DFT results

compound  space group  case  functional  remark  result
orthorhombic BaH2  -  point defect Sc_Ba, sublattice concentration 1/8  PBEsol  doubtful  net μ_spin per cell 0.995 μ_B
BP  #44  neutral point defect V_B, -1.2% biaxial strain in the (110) plane, 32-atom supercell  PBE+D3(BJ)  doubtful: the moment doesn't fit the electron count, so bands are partly filled on this k-mesh  net μ_spin per cell 1.566 μ_B; largest atomic spin magnetic moment 0.156 μ_B
InGaSSe  R3m  Cl substituting for S (next to 3 In), 1 in 8  r2SCAN+D3(BJ)  doubtful: the moment doesn't fit the electron count, so bands are partly filled on this k-mesh  net μ_spin per cell 0.711 μ_B; largest atomic spin magnetic moment 0.055 μ_B
Cd2Mg2S3Se  #25  point defect Bi_Mg (next to 4 S), 25% Bi substitution  PBEsol  doubtful  net μ_spin per cell 0.357 μ_B; largest atomic spin magnetic moment 0.083 μ_B